DFT results

Sr2Pd3ZnSi4 (C222) by AM05 => density of states N(E) averaged over approximately E_F ± 0.4 eV 0.410 states/eV per atom
GeSb2Te4 (R-3m) by PBEsol => density of states N(E) averaged over approximately E_F ± 0.4 eV 0.463 states/eV per atom
Ni2CuAl5 (R3m) by r2SCAN+rVV10 => density of states N(E) averaged over approximately E_F ± 0.4 eV 0.432 states/eV per atom
MoVS3Se (Pmm2), neutral Cu interstitial, 24-atom cell by r2SCAN+D3(BJ) => density of states N(E) averaged over approximately E_F ± 0.4 eV 0.413 states/eV per atom
Sc6Si2Te3Se (P-1), neutral Sc-on-Si antisite (Sc_Si), 36-atom simulation cell by r2SCAN+SOC => density of states N(E) averaged over approximately E_F ± 0.4 eV 0.504 states/eV per atom
HfTi2Cr2N5 (R3m), Sn-on-Ti substitution (Sn_Ti) (site 1 of 2), site fraction 1/8 by r2SCAN => density of states N(E) averaged over approximately E_F ± 0.4 eV 0.277 states/eV per atom, spin polarization near the Fermi level -10.01 %, total magnetic moment per cell 19.4 μB, maximum site-projected spin moment 2.636 μB
Ga4Al4N7As (Cm), Zn-on-Al substitution (Zn_Al) (site 1 of 4), site fraction 1/8 by HSE06 => density of states N(E) averaged over approximately E_F ± 0.4 eV 0.013 states/eV per atom
Mg3Y3Rh2Zn (P31m) by HSE06 => density of states N(E) averaged over approximately E_F ± 0.4 eV 0.538 states/eV per atom
FeIr9Rh2 (P4/mmm), Pt-on-Rh substitution (Pt_Rh), site fraction 1/8 by r2SCAN => density of states N(E) averaged over approximately E_F ± 0.4 eV 1.002 states/eV per atom, spin polarization near the Fermi level 9.25 %, total magnetic moment per cell 14.63 μB, maximum site-projected spin moment 3.276 μB
Ti2NbWCu2 (P4mm) by r2SCAN => density of states N(E) averaged over approximately E_F ± 0.4 eV 0.727 states/eV per atom, Hill shear modulus 53.64 GPa, Young's modulus (Voigt–Reuss–Hill average) 145.5 GPa, mixing enthalpy with respect to P4/nmm TiWCu and P4/nmm TiNbCu 6.589 meV atom⁻¹, Voigt-Reuss-Hill Poisson ratio ν_VRH 0.356, longitudinal sound velocity v_l (polycrystalline) 5.107 km s⁻¹
Sr6RhPt (P-31c), neutral Rh vacancy, 32-atom cell by optB88-vdW => density of states N(E) averaged over approximately E_F ± 0.4 eV 0.573 states/eV per atom
Rh6CuAl5 (C2/m) by LDA => density of states N(E) averaged over approximately E_F ± 0.4 eV 0.282 states/eV per atom